First-principles data

compound & system & theory & remark & result \\
\hline
free-standing (001) slab of polar orthorhombic (Pca21) Hf$_{0.5}$Zr$_{0.5}$O$_{2}$ with 4 cation layers & polar axis c, Hf and Zr in alternate planes, with 2 H2O taken up on each face per 26 Å² cell & LDA on r2SCAN+rVV10 geometries & the same calculation in r2SCAN+rVV10 missed its lab check; includes the effect of the field from its faces' net charge; it may have no barrier to the lower form; rough, as the bare film leaves this phase; only metastable & ΔE per adsorbed H$_{2}$O with respect to the clean film (negative when adsorption is favored) -1.758 eV \\
free-standing (001) slab of polar orthorhombic (Pca21) ZrO$_{2}$ with 6 cation layers & polar axis c, with 1 × (Cl⁻ added on the positive face and H⁺ added on the negative face) per 27 Å² cell & LDA on r2SCAN+rVV10 geometries & not checked against measurements; rough, as the bare film leaves this phase & HCl adsorption energy per pair of charges placed on the faces, relative to the clean slab (negative if exothermic) -1.787 eV \\
a free-standing (112) film of 8 cation layers cut from tetragonal (P42/nmc) HfO2 & indexed on a 3.6 × 3.6 × 5.2 Å cell, with 1 × (O replaced by 2 F) on each face per 36 Å² cell & LDA on r2SCAN+rVV10 geometries & not checked against measurements; the bare film is only metastable; it may have no barrier to the lower form; only metastable & reaction energy ΔE$_{r}$ of the pristine film with HF, releasing H$_{2}$O, per O replaced by 2 F (negative if favourable) -3.224 eV \\
(001)-cut slab of θ-Al$_{2}$O$_{3}$ (C2/m) with 6 cationic layers and vacuum on both sides & indexed on a 11.8 × 2.9 × 5.6 Å cell, 2×1 cell, with 3 HF taken up on each face per 34 Å² cell & LDA on r2SCAN+rVV10 geometries & not checked against measurements & ΔE per adsorbed HF with respect to the clean film (negative when adsorption is favored) -2.429 eV \\
free-standing wurtzite (P6_3mc) ZnO(0001) slab with 6 cation layers & 2×2 cell, with 3 × (Cl⁻ added on the positive face and H⁺ added on the negative face) per 36 Å² cell & r2SCAN+rVV10 & not checked against measurements; unsure, as the film's gap is nearly or fully closed in r2SCAN+rVV10; includes the effect of the field from its faces' net charge; the bare film is only metastable & HCl adsorption energy per pair of charges placed on the faces, relative to the clean slab (negative if exothermic) -2.292 eV \\